r2SCAN+rVV10 gives a free-standing (101) film of 6 cation layers cut from tetragonal (P42/nmc) Hf0.5Zr0.5O2 (indexed on a 3.6 × 3.6 × 5.2 Å cell, Hf and Zr in alternate planes, bare, doped with 1 Zn for Hf and 1 O vacancy per 45 Å² cell, dopants in the second cation layer) (remark: this method missed its lab check; the doped film is only metastable; the doped film is only metastable with the dopants in the middle; includes a rearrangement of a face with the dopants in the middle) a Zn segregation energy relative to the central layer of the film, negative for favorable segregation of -1.001 eV per Zn.